Computed values

At the r2SCAN+rVV10 level, a surface Al atom (bonded to 7 Al, and to Cl and Ta of the adsorbate; 0.3 Å above the adsorbate-free surface's top heavy atom) beside intact adsorbed TaCl5 on bare Al(111) (coverage 0.91 per nm²) shows an Al-Al bond length (min) of 2.79 angstrom, a maximum bond distance r_max(Al–Al) of 3.01 angstrom, a length of the Al-Cl bond to the adsorbed species of 2.33 angstrom and a length of the Al-Ta bond to the adsorbed species of 3.10 angstrom.